DFT results

| compound | case | method | remark | result |
|---|---|---|---|---|
| pristine monoclinic HfO₂(1̄11) | Cl atom (bonded to Hf of the surface) of the adsorbed product of the step SiCl3* → SiCl2* + Cl* (earlier: Si2Cl6 dissociates at its bond to SiCl3; SiCl3 = trichlorosilyl), surface concentration Γ = 0.76 nm⁻² | HSE06 ΔSCF on r2SCAN+rVV10 geometries | its lab check passed, but had no case like this; the product may have lower forms | Cl 2p3/2 core ionization energy (relative to the vacuum level of the surface with no adsorbate, calibrated using one experimental peak) 203.07 eV |
| bare CoSi2(111), ending in a Si-Co-Si trilayer | Cl atom (in Cl5W; bonded to W; Cl-W 2.27 Å; one of 2 alike) of reacted WCl6 (split into Cl5W (on Co and Si) and Cl (on Si)), coverage 0.91 per nm² | r2SCAN ΔSCF on r2SCAN+rVV10 geometries | its lab check passed, but had no case like this; other products may be lower | EB(Cl 2p3/2) (EF = 0, calibrated to one experimental line) 197.95 eV |
| bare (111) slab of bixbyite-phase In₂O₃ | Cl atom (bonded to 2 In of the surface) of reacted BCl3 (split into BCl2 (on O) and Cl (on In)), surface concentration Γ = 0.56 nm⁻² | r2SCAN ΔSCF on r2SCAN+rVV10 geometries | its lab check passed, but had no case like this; other products may be lower | Cl 2p3/2 core ionization energy (relative to the vacuum level of the surface with no adsorbate, calibrated using one experimental peak) 203.51 eV |
| AlN(0001), with three F for every four top Al atoms | Cl atom (bonded to Mo; one of 2 alike) of intact adsorbed MoO2Cl2, coverage 1.00 per nm² | r2SCAN ΔSCF on r2SCAN+rVV10 geometries | its lab check passed, but had no case like this; the slab has an unscreened polarization field; the slab's own field lowers the top's lines by roughly 0.55 eV against the substrate's; a bond of the surface opens; less sure, as electrons probably drifted into a level that the hole pulls down | Cl 2p3/2 core ionization energy (relative to the vacuum level of the surface with no adsorbate, calibrated using one experimental peak) 205.87 eV |
| clean MgO(100) slab | Cl atom (bonded to Mg of the surface) of the adsorbed product of the step TiCl4 → TiCl3* + Cl*, surface concentration Γ = 0.71 nm⁻² | PBEsol ΔSCF on r2SCAN+rVV10 geometries | its lab check passed, but had no case like this; the product may have lower forms | Cl 2p3/2 core ionization energy (relative to the vacuum level of the surface with no adsorbate, calibrated using one experimental peak) 200.99 eV |
| β-Si3N4(0001) with 6.0 NH2 and 6.0 NH per nm² | Cl atom (in Cl5H5HfN3Si2; bonded to Si; Cl-Si 2.04 Å; one of 4 alike) of the adsorbed product of the step Hf-N-H* + Si2Cl6 → Hf-N-Si(SiCl3)Cl2* + HCl (earlier: HfCl4 binds at N-H and loses Cl as HCl, then NH3 replaces the grafted group's Cl with NH2, releasing HCl (three times); SiCl3 = trichlorosilyl), coverage 0.67 per nm² | HSE06 ΔSCF on r2SCAN+rVV10 geometries | its lab check passed, but had no case like this; the product may have lower forms | Cl 2p3/2 core ionization energy (relative to the vacuum level of the surface with no adsorbate, calibrated using one experimental peak) 203.35 eV |
| bare (111)-oriented gold surface | Cl atom (bonded to 3 Au of the surface) of the adsorbed product of the step TiCl4 → TiCl3* + Cl*, surface concentration Γ = 0.86 nm⁻² | RPBE ΔSCF on r2SCAN+rVV10 geometries | its lab check passed, but had no case like this; the real surface's full reconstruction is left out; the product may have lower forms | EB(Cl 2p3/2) (EF = 0, calibrated to one experimental line) 197.50 eV |
| clean NiSi(010) surface (indexed in Pnma with b as the shortest axis) | Cl atom (bonded to Ga) of intact adsorbed GaCl3, surface concentration Γ = 0.89 nm⁻² | PBEsol ΔSCF on r2SCAN+rVV10 geometries | its lab check passed, but had no case like this; the thin slab distorts; the surface is metastable, as it has a lower form; partly dissociated, with a bond stretched by over 18%; at best metastable, as a reacted form is lower; a charge-transfer final state, so the main line may lie higher | EB(Cl 2p3/2) (EF = 0, calibrated to one experimental line) 198.50 eV |
| bare GaAs(110) | Cl atom (in Cl3Si; bonded to Si; one of 6 alike) of the adsorbed product of the step Si2Cl6 → SiCl3* + SiCl3* (SiCl3 = trichlorosilyl), coverage 0.74 per nm² | PBEsol ΔSCF on r2SCAN+rVV10 geometries | its lab check passed, but had no case like this; the product may have lower forms | Cl 2p3/2 core ionization energy (relative to the vacuum level of the surface with no adsorbate, calibrated using one experimental peak) 204.25 eV |
| bare (110)-oriented tungsten surface | Cl atom (bonded to 3 W of the surface) of the adsorbed product of the step SiCl4 → SiCl3* + Cl*, surface concentration Γ = 0.88 nm⁻² | RPBE ΔSCF on r2SCAN+rVV10 geometries | its lab check passed, but had no case like this; the product may have lower forms | EB(Cl 2p3/2) (EF = 0, calibrated to one experimental line) 199.58 eV |
| bare (111)-oriented rhodium surface | Cl atom (in Cl2MoO; bonded to Mo) of reacted MoOCl4 (split into Cl2MoO (on Rh) and 2 × Cl (on Rh)), surface concentration Γ = 1.01 nm⁻² | r2SCAN ΔSCF on r2SCAN+rVV10 geometries | its lab check passed, but had no case like this; other products may be lower | EB(Cl 2p3/2) (EF = 0, calibrated to one experimental line) 198.19 eV |
| SiO₂ on Si₀.₇₅Ge₀.₂₅(110) biaxially strained to the Si lattice constant | added Cl atom (bonded to 1 Si at 2.00 Å; 4.9 Å into the amorphous SiO2 from the interface) at a Si dangling bond (backed by three O) with added Cl (charge 0; 4.6 Å into the amorphous SiO2 from the interface) in a stack | PBEsol ΔSCF on HSE06 geometries | atoms' shifts narrowly missed their lab check; one small model of the interface | Cl 2p3/2 BE referenced to the Si₀.₇₅Ge₀.₂₅ VBM (calibrated to a single experimental peak) 199.82 eV |
| OH-terminated α-Al₂O₃(0001) with terminal and bridging OH densities of 5.1 and 5.1 nm⁻², respectively | Cl atom (bonded to Al of the surface) of reacted SiMe3Cl (split into C3H9Si (on O) and Cl (on Al)), surface concentration Γ = 0.73 nm⁻² | PBEsol ΔSCF on r2SCAN+rVV10 geometries | its lab check passed, but had no case like this; other products may be lower | Cl 2p3/2 core ionization energy (relative to the vacuum level of the surface with no adsorbate, calibrated using one experimental peak) 204.95 eV |
| α-cristobalite SiO2(101) with 2.4 OSiMe3 and 2.4 OH per nm² | Cl atom (bonded to Ga; one of 3 alike) of intact adsorbed GaCl3, coverage 0.61 per nm² | HSE06 ΔSCF on r2SCAN+rVV10 geometries | its lab check passed, but had no case like this; one of several forms of this termination | Cl 2p3/2 core ionization energy (relative to the vacuum level of the surface with no adsorbate, calibrated using one experimental peak) 204.22 eV |
| clean GaN(101̄0) slab | Cl atom (in AlCl2; bonded to Al, and to Ga of the surface) of reacted AlCl3 (split into AlCl2 (on Ga and N) and Cl (on Ga)), surface concentration Γ = 1.01 nm⁻² | HSE06 ΔSCF on r2SCAN+rVV10 geometries | its lab check passed, but had no case like this; other products may be lower | Cl 2p3/2 core ionization energy (relative to the vacuum level of the surface with no adsorbate, calibrated using one experimental peak) 204.56 eV |
| bare (110)-oriented tantalum surface | Cl atom (in AlCl2; bonded to Al) of the adsorbed product of the step AlCl3 → AlCl2* + Cl*, surface concentration Γ = 0.81 nm⁻² | r2SCAN ΔSCF on r2SCAN+rVV10 geometries | its lab check passed, but had no case like this; the product may have lower forms; a charge-transfer final state, so the main line may lie higher | EB(Cl 2p3/2) (EF = 0, calibrated to one experimental line) 198.74 eV |
| bare (100)-oriented copper surface | Cl atom (bonded to 4 Cu of the surface) of reacted SiCl4 (split into Cl3Si (on Cu) and Cl (on Cu)), surface concentration Γ = 0.99 nm⁻² | r2SCAN ΔSCF on r2SCAN+rVV10 geometries | its lab check passed, but had no case like this; other products may be lower | EB(Cl 2p3/2) (EF = 0, calibrated to one experimental line) 198.69 eV |
| ZnO(101̄0) (wurtzite), fluorinated, 11.9 F per square nanometre | Cl atom (bonded to 2 Zn of the surface) of reacted HCl (split into Cl (on Zn) and H (on O)), surface concentration Γ = 0.75 nm⁻² | HSE06 ΔSCF on r2SCAN+rVV10 geometries | its lab check passed, but had no case like this; the surface is metastable, as it has a lower form; other products may be lower | Cl 2p3/2 core ionization energy (relative to the vacuum level of the surface with no adsorbate, calibrated using one experimental peak) 205.84 eV |
| Si(100)-(2×1) with the dangling bond of every dimer atom saturated by one H | Cl atom (in Cl2OV; bonded to V; one of 2 alike) of the adsorbed product of the step Si-H* + VOCl3 → Si-VOCl2* + HCl, surface concentration Γ = 0.85 nm⁻² | r2SCAN ΔSCF on r2SCAN+rVV10 geometries | its lab check passed, but had no case like this; the product may have lower forms; less sure, as electrons probably drifted into a level that the hole pulls down | Cl 2p3/2 core ionization energy (relative to the vacuum level of the surface with no adsorbate, calibrated using one experimental peak) 203.66 eV |
| clean (0001) surface of hexagonal La₂O₃ | Cl atom (bonded to 2 La of the surface) of reacted SiHCl3 (split into Cl2HSi (on La and O) and Cl (on La)), surface concentration Γ = 0.83 nm⁻² | r2SCAN ΔSCF on r2SCAN+rVV10 geometries | its lab check passed, but had no case like this; other products may be lower; a little less sure, as it converged slowly | Cl 2p3/2 core ionization energy (relative to the vacuum level of the surface with no adsorbate, calibrated using one experimental peak) 202.38 eV |
| bare monoclinic ZrO2(-111) | Cl atom (bonded to B) of intact adsorbed BCl3, coverage 0.75 per nm² | PBEsol ΔSCF on r2SCAN+rVV10 geometries | its lab check passed, but had no case like this | Cl 2p3/2 core ionization energy (relative to the vacuum level of the surface with no adsorbate, calibrated using one experimental peak) 204.09 eV |
| clean TiN(100) slab | Cl atom (bonded to In, and to Ti of the surface; one of 3 alike) of intact adsorbed InCl3, surface concentration Γ = 0.86 nm⁻² | RPBE ΔSCF on r2SCAN+rVV10 geometries | its lab check passed, but had no case like this; partly dissociated, with a bond stretched by over 18% | EB(Cl 2p3/2) (EF = 0, calibrated to one experimental line) 198.45 eV |
| bare (0001)-oriented cobalt surface | Cl atom (in Cl3Si; bonded to Si, and to Co of the surface; one of 2 alike) of the adsorbed product of the step SiCl4 → SiCl3* + Cl*, surface concentration Γ = 1.19 nm⁻² | RPBE ΔSCF on r2SCAN+rVV10 geometries | its lab check passed, but had no case like this; the product may have lower forms | EB(Cl 2p3/2) (EF = 0, calibrated to one experimental line) 198.94 eV |
| Ir(111), with a quarter layer of O in fcc hollows (2×2) | Cl atom (bonded to Ir of the surface) of reacted MoCl5 (split into Cl4Mo (on Ir and O) and Cl (on Ir)), coverage 0.98 per nm² | r2SCAN ΔSCF on r2SCAN+rVV10 geometries | its lab check passed, but had no case like this; other products may be lower | EB(Cl 2p3/2) (EF = 0, calibrated to one experimental line) 196.76 eV |
| (100)-oriented Si₀.₅Ge₀.₅ in the 2×1 dimer reconstruction with one chemisorbed Cl at every dimer atom | surface Cl atom (bonded to Ge, and to Al of the adsorbate; 0.1 Å above the adsorbate-free surface's top heavy atom) beside reacted AlMe2Cl (split into CH3AlCl2 (with Cl from the slab, on Cl) and CH3 (on Si)), surface concentration Γ = 0.82 nm⁻² | PBEsol ΔSCF on r2SCAN+rVV10 geometries | its lab check passed, but had no case like this; one random arrangement of the alloy; other products may be lower | Cl 2p3/2 core ionization energy (relative to the vacuum level of the surface with no adsorbate, calibrated using one experimental peak) 204.96 eV |
| TiSi₂(001) (Strukturbericht C54, clean surface) | Cl atom (bonded to Ti of the surface; Cl-surface Ti 2.26 Å; one of 2 alike) of reacted GeCl4 (split into Ge (on Si) and 4 × Cl (on Ti)), surface concentration Γ = 0.64 nm⁻² | RPBE ΔSCF on r2SCAN+rVV10 geometries | its lab check passed, but had no case like this; the thin slab distorts; the surface is metastable, as it has a lower form; other products may be lower | EB(Cl 2p3/2) (EF = 0, calibrated to one experimental line) 197.96 eV |
| bare 4H-SiC(11-20) | Cl atom (bonded to Si of the surface) of reacted SiH2Cl2 (split into ClH2Si (on C and Si) and Cl (on Si)), coverage 0.93 per nm² | PBEsol ΔSCF on r2SCAN+rVV10 geometries | its lab check passed, but had no case like this; other products may be lower | Cl 2p3/2 core ionization energy (relative to the vacuum level of the surface with no adsorbate, calibrated using one experimental peak) 204.28 eV |
| clean anatase-TiO₂(101) slab | Cl atom (bonded to Mo; one of 2 alike) of intact adsorbed MoOCl4, surface concentration Γ = 0.86 nm⁻² | PBEsol ΔSCF on r2SCAN+rVV10 geometries | its lab check passed, but had no case like this; partly dissociated, with a bond stretched by over 18%; at best metastable, as a reacted form is lower; less sure, as electrons probably drifted into a level that the hole pulls down | Cl 2p3/2 core ionization energy (relative to the vacuum level of the surface with no adsorbate, calibrated using one experimental peak) 203.96 eV |
| bare (110)-oriented molybdenum surface | Cl atom (bonded to Al, and to Mo of the surface) of intact adsorbed AlMeCl2, surface concentration Γ = 0.89 nm⁻² | r2SCAN ΔSCF on r2SCAN+rVV10 geometries | its lab check passed, but had no case like this; at best metastable, as a reacted form is lower | EB(Cl 2p3/2) (EF = 0, calibrated to one experimental line) 198.95 eV |
| Ru(0001) with a quarter monolayer of atomic oxygen adsorbed at hcp hollows in a (2×2) arrangement | Cl atom (in Cl4W; bonded to W) of reacted WCl6 (split into Cl4W (on O and Ru) and 2 × Cl (on Ru)), surface concentration Γ = 0.99 nm⁻² | RPBE ΔSCF on r2SCAN+rVV10 geometries | its lab check passed, but had no case like this; other products may be lower | EB(Cl 2p3/2) (EF = 0, calibrated to one experimental line) 197.92 eV |
| nitrided SiO₂/Si(001) | added Cl atom (bonded to 1 Si at 2.06 Å; 0.5 Å into the amorphous SiO2 from the interface) at a Si dangling bond (backed by three Si) with added Cl (charge 0; 0.4 Å into the Si from the interface) in a stack | HSE06 ΔSCF | atoms' shifts narrowly missed their lab check; one small model of the interface | Cl 2p3/2 peak position in binding energy (zero at the Si VBM, one-point experimental calibration) 198.35 eV |
| m-HfO₂(001) between two Ti₃AlC(001) contacts | added Cl atom (bonded to 5 Ti at 2.31 to 2.40 Å; 0.8 Å into the electrode from the electrode's outer plane) at Cl on C's site (0.8 Å into the electrode from the electrode's outer plane) in a stack | PBEsol ΔSCF on r2SCAN geometries | atoms' shifts narrowly missed their lab check; one small model of the interface; includes a wider rearrangement of the stack; the stack's own moments are left out | Cl 2p3/2 core-electron binding energy (CEBE) from the Fermi level, with one-line calibration to experiment 200.77 eV |